Computed values

Formula & System & Method & Remark & ¹⁷O quadrupolar coupling constant C_Q [MHz] \\
\hline
amorphous In-Ga-Zn oxide (In:Ga:Zn = 1:4:1) & O atom (bonded to 1 In and 2 Ga; 3.01 Å from the defect) at an O vacancy holding one H (charge -1; as H on metal; the missing O was bonded to 1 In and 2 Ga; nearest metals Ga at 1.4 Å, In at 1.9 Å, Ga at 2.1 Å, In at 3.4 Å and Ga at 3.5 Å) & HSE06 on r²SCAN geometries & such values missed their lab check; a learned potential made the glass; metals trap two of the electrons, and in HSE06 such forms are almost never as stable as charge +1 & 4.47 \\